First-principles data

* tetragonal Al2 As1 Cu1 Se2 (I-4m2): r²SCAN+rVV10 E_form -0.68 eV atom⁻¹
* Mn2GaC MAX phase: DFT-r2SCAN energy gain of the most stable spin configuration, collinear or otherwise, over ferromagnetic alignment 21 meV per magnetic atom
* cubic intermetallic TiMn (Pm-3m): DFT-r2SCAN (remark: the magnetic order is undecided) largest atom-resolved magnetic moment 2.53 Bohr magnetons, magnetisation μ_0M 0.40 T, magnitude of the spin polarisation of the Fermi-level density of states 76 %, magnetic energy difference ΔE = E_other − E_FM (lowest-energy other order) 1 meV per magnetic atom
* Gd2Co2Cu (Immm): DFT-r2SCAN bulk modulus B_0 86 GPa